ωB97X-D3(BJ) predicts that gaseous MnI2 (name: manganese diiodide) has a charge on the Mn atom from Hirshfeld population analysis (HPA) of 0.44 e, a Hirshfeld charge on each I atom of -0.22 e, a Hirshfeld spin population on the Mn atom of 4.76 and an integrated spin density on each I atom (Hirshfeld partitioning) of 0.12.
ωB97M-V//ωB97X-D3(BJ) predicts that gaseous MoBr2(CO)2 (name: dibromodicarbonylmolybdenum) has an energy of the relaxed cation relative to the cation at the neutral geometry of -0.40 eV and an energy of the optimised anion relative to the vertically formed anion of -0.38 eV.
r2SCAN meta-GGA predicts that an unsaturated bond on a C atom bonded to three Si atoms, close to the interface of SiO₂ on the polar faces of 4H-SiC, model 3 (depth 1.0 Å in the 4H-SiC, SiO₂ on C-face (0001̄), interface 2) (remark: one site in one model; the same calculation in HSE06 failed its lab check) has an E_t − E_v (0/-1), 4H-SiC of 1.48 eV.
HSE06 + Boltzmann transport with a constant relaxation time gives TlCu4Se3 (space group P4/mmm) (r2SCAN structure) (remark: the same calculation in r2SCAN missed its lab check on Hall coefficients for a constant mean free path; the mean Hall coefficient's sign depends on the scattering that is assumed; so anisotropic that a polycrystal's value can lie far from the mean) an ordinary R_H at 295 K (H ∥ a, low-field limit, negative if electron-like) of -2.84 ×10⁻¹⁰ m³/C, an ordinary weak-field Hall coefficient at 295 K with the field along the c axis (negative for electron-like carriers) of 3.12 ×10⁻¹⁰ m³/C and a 295 K ordinary Hall coeff. (low field, avg. over directions, − for electrons, + for holes) of -0.852 ×10⁻¹⁰ m³/C.
transition-state theory on optB88-vdW//r²SCAN+rVV10 gives the reaction O-H* + Ru(EtCp)(dmpd) → O-Ru(dmpd)* + EtCpH (Ru(EtCp)(dmpd) = (2,4-dimethylpentadienyl)(ethylcyclopentadienyl)ruthenium) on methyl-terminated amorphous SiO₂ with residual OH (2.8 Si-CH₃ and 1.4 OH per nm²), a model of SiOCH (supercell area 1.45 nm², p_gas = 10 Pa) (remark: r2SCAN+rVV10 missed its lab check on sticking probabilities; one patch of a glass that a learned potential made; the slab may have a lower form; with estimated vibrations) a common logarithm of the forward reaction rate coefficient (per second, from the adsorbed state) at 250 °C of -2.3.
rev-vdW-DF2 predicts that the band of the skeletal bend at Si bonded to C, two O and Si (mixed with the skeletal bend at CH2 bonded to two C; the lower in wavenumber of 2 such; one mode per cell) at the reacting site after the step Si-H* + Si(nPr)(OMe)3 → Si-Si(nPr)(OMe)2* + MeOH on Si(100)-(2×1), with one H on each dimer atom (1.2 nm² cell) (remark: not checked against measurements; the product may have lower forms; less sure, as it couples to atoms that were held) has an absolute IR intensity A per cell (E-field perpendicular to the surface) of 0.1 km/mol.
r²SCAN-D4//ωB97X-D3(BJ) gives gaseous BHF (name: fluorohydridoboron) an adiabatic ionization energy of 8.16 eV.
PBE0-D3(BJ) predicts that the gas-phase reaction SeH(NEt2) → SeH(NHEt) + C2H4 (remark: not checked against measurements) has a heat of reaction at 298 K (ΔH, negative if exothermic) of 95.0 kJ mol⁻¹ and a ΔrS(298 K, 1 bar) of 170 J/(mol K).
harmonic transition-state theory on RPBE//rev-vdW-DF2 predicts that the reaction Al(hfac)(CH3)* → Al(hfac)* + CH3* on Al-terminated θ-CuAl2(001) (hfac: hexafluoroacetylacetonate) has a decadic logarithm of the forward rate coefficient in s⁻¹ at 200 °C of -2.8, a decadic logarithm of the forward rate coefficient in s⁻¹ at 300 °C of -0.1, a decadic logarithm of the forward rate coefficient in s⁻¹ at 400 °C of 1.8 and a log₁₀(k_−1/s⁻¹), reverse step, per site with θ = 1 for each reacting adsorbate, T = 300 °C of 7.1.
rev-vdW-DF2 gives cleavage of fluorine from surface-bound TiF₄, with TiF₃ and F both staying adsorbed, on C54-TiSi₂(111) terminated by silicon (remark: this method puts whole depositions too far uphill) a ΔE of reaction with adsorbates at infinite separation of -0.17 eV.
r²SCAN with semicore states gives an O atom (bonded to 1 In and 3 Zn at 1.92 to 2.23 Å) in a-InGaZnO₄ (cooling rate 270 K/ps) (quenched sample no. 4, free of defects) (remark: such values missed their lab check; a learned potential made the glass) an electric quadrupole coupling constant C_Q of the O-17 nucleus of -2.17 MHz.
harmonic transition-state theory on RPBE//rev-vdW-DF2 predicts that the H-transfer step from adsorbed CHF₂ to the Ir(211) surface, CHF₂* → CF₂* + H* (remark: the saddle is mainly another motion than the bond's breaking) has a decadic logarithm of the forward rate coefficient in s⁻¹ at 200 °C of 10.7, a decadic logarithm of the forward rate coefficient in s⁻¹ at 300 °C of 10.9, a decadic logarithm of the forward rate coefficient in s⁻¹ at 400 °C of 11.1 and a log₁₀(k_−1/s⁻¹), reverse step, per site with θ = 1 for each reacting adsorbate, T = 300 °C of 4.1.